Computed values

With r2SCAN+rVV10, we obtain for glassy Ti–W–Bi–O (18.9 at.% Ti, 7 at.% W, 6.1 at.% Bi and 68 at.% O) (remark: a learned potential made the glass) a density of 5.712 g/cm³, a Young's modulus of 83.0 GPa, a mean coordination of the cations of 5.59, a mean bond length of 2.004 Å and a formation energy of -2.72 eV/atom.

With r2SCAN+rVV10, we obtain for glassy Si–Al–O–N (25.6 at.% Si, 15 at.% Al, 30.9 at.% O and 28.5 at.% N) (remark: a learned potential made the glass) a density of 2.932 g/cm³, a Young's modulus of 179 GPa, a mean coordination of the cations of 4.14, a mean bond length of 1.756 Å and a formation energy of -2.06 eV/atom.